a-InGaZnO4 with OH coverage of 6.9 nm⁻², C atom (in C2H6Si; bonded to 3 H and Si; C-Si 1.86 Å) of the adsorbed product of the step O-H* + O-SiMe2(NMe2)* → (O)2SiMe2* + HNMe2 (earlier: SiMe2(NMe2)2 binds at O-H and loses NMe2 as HNMe2), coverage = 0.86/nm2 / PBEsol ΔSCF on r2SCAN+rVV10 geometries (remark: its lab check passed, but had no case like this; one small patch, and a learned potential made the glass; the surface is metastable, as it has a lower form; the product may have lower forms) / C 1s XPS peak position on a binding-energy scale zeroed at the adsorbate-free surface's vacuum level and calibrated with one measured line: 288.80 eV
ZrO2 [Pca21], interstitial N / G0W0 from r2SCAN + r2SCAN relaxation energies (remark: a lower state may be missing; the host's gap may be too narrow; not converged with the cell's size; not checked against measurements) / (3+/+) level relative to the valence band maximum: 1.48 eV / (+/0) level relative to the valence band maximum: 2.41 eV / (0/-) level relative to the valence band maximum: 2.80 eV
amorphous In-Ga-O with In:Ga = 1:1, O atom (bonded to 1 In and 2 Ga; 3.59 Å from the defect) at an O vacancy (charge +2; the missing O was bonded to 1 In and 2 Ga; nearest metals Ga at 1.8 Å, In at 2.3 Å, Ga at 2.7 Å, Ga at 2.8 Å and In at 3.2 Å) / DFT-r2SCAN (remark: such values missed their lab check; a learned potential made the glass; includes a lasting rearrangement of the glass) / ¹⁷O C_Q: 4.58 MHz / quadrupole asymmetry parameter η: 0.41
Si(111) with one H on each top Si atom, etch step (*Si)SiH(OH)2 + H(g) → *Si• + SiH2(OH)2(g) (H• breaking the last Si-Si back bond), 1.15 nm² slab cell / r2SCAN+rVV10 (remark: this method missed its lab check on barriers; no saddle was found; semilocal DFT tends to lower or remove radicals' barriers) / activation energy from the initial state: 0.00 eV / overall barrier height with desorption, max(Ej − Ei) for state j after state i: 0.29 eV
the reactant complex of the gas-phase abstraction Ga(CH3)3 + Cl → Ga(CH2)(CH3)2 + HCl, doublet / ωB97M-V//ωB97X-D3(BJ) (remark: not checked against measurements) / ΔH(298 K) relative to separated reactants: -165.8 kJ/mol
ruthenium aluminide [Pm-3m, #221], unsupported (110) film with a thickness of 1.05 nm, made, 5 atomic planes, ordered array of 7.9 N adatoms per nm² on the upper surface / RPBE on rescaled r2SCAN geometries (remark: functionals differ widely on its moments) / DOS at EF per conductor atom: 0.983 states/(eV atom)
aqueous Ga-N bond-breaking reaction between HCl and the [Ga(OH)3-NH2]⁻ cluster model of GaN in caustic solution, microsolvated by 3 additional H2O, c(preassociated etchant) = 1 mol/L, entering ligand first adds to the metal center / r2SCAN-D4/SMD//B3LYP-D4 (remark: this method missed its lab check; includes the metal's uptake of water; the metal may hold too few waters) / Gibbs free energy of association of the separated reactants into the reactant complex at 25 °C: -104.1 kJ/mol / Gibbs free energy change at 25 °C from the separated reactants to transition state 1 (Ga-Cl bond-forming step): -97.6 kJ/mol / Gibbs energy with respect to the infinitely separated reactants of the intermediate with the bond intact and a new group other than water coordinated to the metal at 25 °C: -103.9 kJ/mol / Gibbs free energy change ΔG on going from the separated reactants to the second TS (Ga–N scission) at 25 °C: -72.9 kJ/mol / Gibbs free energy change from the separated reactants to the product complex at 25 °C: -90.5 kJ/mol
(0001)-oriented β-Si3N4 with 6.0 NH2 and 6.0 NH surface species per nm², band of the skeletal bend at N bonded to two C and Hf (mixed with the skeletal bend at Hf bonded to five N; 3 modes per cell) at the reacting site after the step N-H* + Hf(NEtMe)4 → N-Hf(NEtMe)3* + HNEtMe, 1.5 nm² per periodic cell / r2SCAN+rVV10 (remark: the product may have lower forms) / relative contribution of the named vibration to the band: 38 %
clean Pt(111), inhibitor layer of butylphosphonic acid (bound by BuPO3H2 → PC4H10O3* + ½ H2), in-plane cell area 1.67 nm² / rev-vdW-DF2//r2SCAN+rVV10 (remark: r2SCAN+rVV10 missed its lab check on layers' densities and losses) / incremental reaction energy per molecule from 3.6 to 4.2 molecules per nm²: -1.78 eV
single nitrogen atom on the (110) face of tantalum / r2SCAN+rVV10 / closest Ta separation at the diffusion saddle point (lowest-barrier hop): 1.91 Å / saddle-point height over the outermost atom of the clean surface, lowest-energy hopping path: 1.23 Å / Bader charge at the transition state of the lowest-barrier hop: -1.42 e / adatom local spin magnetic moment, magnitude, by Hirshfeld analysis at the saddle of the minimum-barrier hop: 0.00 Bohr magnetons
amorphous TiO2 with 4.1×10¹⁴ OH/cm², MoCl5 adsorbed on a full inhibitor layer of trimethoxy(propyl)silane (bound by Si(nPr)(OMe)3 + H* → SiC5H13O2* + CH4O; 2.0 per nm²), in-plane cell area 1.46 nm² / transition-state theory on r2SCAN+rVV10 (remark: not checked against measurements; one patch of a glass that a learned potential made; with estimated vibrations) / Arrhenius Ea for molecular desorption at 400 °C: 0.65 eV / log10 of the attempt frequency for molecular desorption in s⁻¹ at 400 °C: 16.5 / log10 of the molecular desorption rate constant in s⁻¹ at 250 °C: 10.3 / log10 of the molecular desorption rate constant in s⁻¹ at 400 °C: 11.7 / log10 of the molecular desorption rate constant in s⁻¹ at 550 °C: 12.6
loss of Cl⁻ from gaseous GaCl2I⁻ to give GaClI / ωB97M-V//ωB97X-D3(BJ) (remark: not checked against measurements) / D(0 K): 2.45 eV